LiPt (space group P-6m2, No. 187), (0001) single crystal, transport along [11-20], fully diffuse surface scattering (p = 0) by r²SCAN + a Boltzmann size-effect model (remark: not checked against measurements; its bulk resistivity comes from a calculation that missed its lab check) => 295 K resistivity of a 5 nm-thick film 4.35 μΩ·cm, 295 K resistivity of a 10 nm-thick film 3.95 μΩ·cm, 295 K resistivity of a 20 nm-thick film 3.71 μΩ·cm
amorphous HfO2 with 6.7 OH per nm², C atom (bonded to 3 H and C; one of 2 alike) of intact adsorbed AlMe2(OiPr), coverage 0.84 per nm² by HSE06 ΔSCF on r²SCAN+rVV10 geometries (remark: not checked against measurements; one small patch, and a learned potential made the glass) => C 1s CLS (zero at C attached to 3 H and C in gas-phase Me2AlOiPr) -1.04 eV